Calculated properties

An O atom (neighbours Ga at 1.89 Å (which has 4 O), Ga at 1.98 Å (4 O), Ga at 1.98 Å (4 O), In at 2.57 Å (5 O); 2.51 Å from the defect) at an O vacancy (charge +2; the missing O was bonded to 2 In and 1 Ga; nearest metals Ga at 2.2 Å, In at 2.5 Å, In at 2.6 Å, Ga at 3.1 Å and In at 3.4 Å) in amorphous In-Ga-Zn oxide (In:Ga:Zn = 1:4:1) (1 eV broadening, energy scale calibrated to ZnO's measured peak) was studied in r²SCAN with a full core hole (remark: not checked against measurements; a learned potential made the glass), where its cross section at the 1st of 2 maxima in the O K-edge NEXAFS spectrum equals 1.34 Mb and its O K-edge XAS peak cross-section (peak 2 of 2) equals 1.09 Mb. An ordered monolayer of the carboxylic acid C19H38O2 (R-COOH → RCOO* + ½ H2, R = octadecyl) on clean Pd(111) single-crystal surface (Γ = 3.81 molecules nm⁻², 1/cell) was studied in r²SCAN+rVV10 on rev-vdW-DF2 geometries (remark: not checked against measurements; r2SCAN+rVV10's magnetism here may be an artefact), where its ΔE_rxn per molecule (vs uncoated surface + gas, negative if favourable) equals -1.93 eV and its work function of the surface without the monolayer equals 5.33 eV. The band of the O-H stretch of weakly hydrogen-bonded OH bonded to Si (the higher in wavenumber of 2 such; 3 modes per cell) at the reacting site before the step O-H* + SiPh(OMe)3 → O-SiPh(OMe)2* + MeOH on Q³ α-cristobalite SiO₂(101) surface (4.9 SiOH nm⁻²) (1.6 nm² supercell) was studied in rev-vdW-DF2 (remark: not checked against measurements), where its infrared band strength per cell for out-of-plane polarisation equals 8.3 km/mol. Within PBEsol ΔSCF on r²SCAN+rVV10 geometries, a Cl atom (bonded to B; Cl-B 1.90 Å; one of 2 alike) of intact adsorbed BCl3 on bare (110) face of GaAs (surface coverage 0.74 nm⁻²) (remark: not checked against measurements) is found to have a chemical shift ΔEb of the chlorine 2p3/2 binding energy relative to chlorine bonded to boron in BCl₃ vapour of -2.62 eV. A gain peak (mostly the umbrella of CH3 bonded to Si) in the infrared difference spectrum (after less before, reacting groups only, field normal to the surface, 20 cm-1 line width) of the step SiMe3(NMe2) → SiMe3* + NMe2* on W(110), with half a layer of O in threefold hollows (2×1) (1.1 nm² cell) was studied in r²SCAN+rVV10 (remark: such values missed their lab check in r2SCAN+rVV10; the product may have lower forms), where its harmonic frequency equals 1271 cm-1. the dissociation of Si₃H₈* into SiH₃SiHSiH₃* and H* on the Si-terminated TiSi(210) surface (lattice parameters b < c < a) was studied in harmonic transition-state theory on r²SCAN+rVV10//rev-vdW-DF2 (remark: the same calculation in rev-vdW-DF2 missed its lab check on barriers; an adsorbate has partly split; it probably has a faster way to split), where its log10 of the reverse reaction rate per site in s⁻¹ at unit coverages and 300 °C equals 4.6. Within HSE06 on r²SCAN geometries, interstitial Cu at the Sb core of the 90° Shockley partial in GaSb (space group F-43m) (Burgers vector 1/6⟨112⟩, line along ⟨110⟩, glide plane (111), core structure: glide set, with the double-period reconstruction, one defect per 17.3 Å of line) (remark: the same calculation in r2SCAN missed its lab check in Si; the core shifts or is rebuilt, so it depends on the defects' spacing; includes the potential of a charged line, which depends on the cell; an electronic state is unsure) is found to have a defect–dislocation binding energy at EF = EV + 0.1 eV, positive for attraction of 0.18 eV and a defect–dislocation binding energy at EF = EV + 0.58 eV, positive for attraction of 1.53 eV. Within DD-PBE0 on HSE06 geometries, B on Si's site next to N on O's site in Si2N2O (space group Cmc21) (charge 0, spin 1, about C1 symmetry, nucleus: O with 2 Si at 1.62 to 1.63 Å, 4.86 Å from the atom with the most spin) is found to have a Fermi contact hyperfine coupling a_iso of ¹⁷O of -1.65 MHz, an A_dip(¹⁷O) (A∥ = A_iso + 2A_dip) of -0.33 MHz, an e²qQ/h for ¹⁷O of -5.44 MHz and a Voronoi atomic spin population ρ of 0.003 electrons. Within RPBE//rev-vdW-DF2, SiCl₄ on diazabutadiene-precovered (0.7 iPr-dad nm⁻²) Si-terminated CoSi₂(111) (1.49 nm² cell, iPr-dad: 1,4-diisopropyl-1,4-diazabutadiene) (remark: the same calculation in rev-vdW-DF2 missed its lab check on clean surfaces) is found to have a binding energy to the surface (negative if bound) of 0.25 eV. the reaction Rh(hfac)(CO)2* + O* → Rh(hfac)(CO)* + CO2* on Rh(111) precovered with 7.6 O per nm² (1.57 nm² cell, hfac: hexafluoroacetylacetonate) was studied in rev-vdW-DF2 (remark: the layer has a lower arrangement that the search missed; the layer rearranges into a higher form than its reference, and a lower one may exist; the search may have missed a lower arrangement of the layer; the barrier may be too low, as DFT didn't follow the whole path; DFT didn't follow the whole path), where its dTS(Rh-C), breaking bond equals 2.15 Å, its length of the forming C-O bond in the transition state equals 1.83 Å, its magnitude of the TS imaginary frequency with the slab atoms held fixed equals 344 cm-1, its net atomic Bader charges summed over the adsorbate in the transition state equals -0.67 e and its ZPE difference between transition state and initial state equals -0.04 eV. Within LAK with a full core hole on r²SCAN geometries, an O atom (neighbours Zn at 1.96 Å (which has 4 O), In at 2.09 Å (5 O), In at 2.13 Å (6 O), In at 2.40 Å (6 O)) in amorphous multicomponent oxide with In, Ga and Zn cations in a mole ratio of 2:1:3 (non-defective cell, melt-quench realization 6, spectrum broadened by 1 eV, photon energies calibrated using the experimental ZnO peak) (remark: not checked against measurements; a learned potential made the glass) is found to have a cross section at the 1st of 2 maxima in the O K-edge NEXAFS spectrum of 0.75 Mb and an O K-edge XAS peak cross-section (peak 2 of 2) of 0.96 Mb. A Ga atom (bonded to 4 O; 3.92 Å from the defect) at interstitial H (charge -1; as a hydroxyl; nearest metals Ga at 2.3 Å, Ga at 2.6 Å, Zn at 2.6 Å, Ga at 2.7 Å and In at 2.9 Å) in amorphous In-Ga-Zn oxide (In:Ga:Zn = 3:2:1) was studied in HSE06 on r²SCAN geometries (remark: such values missed their lab check; a learned potential made the glass; it may ionize in a larger cell; metals trap two of the electrons, and in HSE06 such forms are almost never as stable as charge +1), where its ⁷¹Ga C_Q equals -22.0 MHz. The reaction O-H* + Sb(OEt)3 → O-Sb(OEt)2* + EtOH (first ligand exchange) on hydroxylated α-Al2O3(0001), with 15.3 bridging OH per nm² (1.37 nm² cell) was studied in transition-state theory on r²SCAN+rVV10 (remark: this method missed its lab check on barriers), where its base-10 logarithm of the rate constant (s⁻¹) at 100 °C, with the adsorbed state as the initial state equals 4.4, its base-10 logarithm of the rate constant (s⁻¹) at 200 °C, with the adsorbed state as the initial state equals 6.1, its base-10 logarithm of the rate constant (s⁻¹) at 300 °C, with the adsorbed state as the initial state equals 7.2 and its base-10 logarithm of the rate constant (s⁻¹) at 400 °C, with the adsorbed state as the initial state equals 8.0. Al diffusion along the Σ17 (530)[001] symmetric tilt grain boundary in bcc Mo was studied in PBEsol (remark: the same calculation in r2SCAN missed its lab check), where its activation enthalpy of diffusion in the [001] direction, including any defect formation enthalpy equals 2.45 eV and its activation enthalpy of diffusion in the [35̄0] direction, including any defect formation enthalpy equals 2.90 eV. Within G0W0@ωB97X-D3(BJ)//ωB97X-D3(BJ), gaseous Ru(PhEt)(cod) (name: (1,5-cyclooctadiene)(ethylbenzene)ruthenium) (remark: not checked against measurements) is found to have a BE of occupied level 19 (levels counted from the highest, degeneracies grouped) of 15.7 eV, a BE of occupied level 20 (levels counted from the highest, degeneracies grouped) of 15.8 eV, a BE of occupied level 21 (levels counted from the highest, degeneracies grouped) of 16.4 eV, a BE of occupied level 22 (levels counted from the highest, degeneracies grouped) of 17.3 eV, a BE of occupied level 23 (levels counted from the highest, degeneracies grouped) of 17.5 eV and a BE of occupied level 24 (levels counted from the highest, degeneracies grouped) of 18.7 eV. Within LAK on r²SCAN geometries, a Zn atom (bonded to 4 O at 1.87 to 2.09 Å) in amorphous In-Zn oxide (In:Zn = 1:2) (defect-free, quenched sample 4) (remark: such values missed their lab check; a learned potential made the glass) is found to have a ⁶⁷Zn quadrupolar coupling constant C_Q of -23.3 MHz.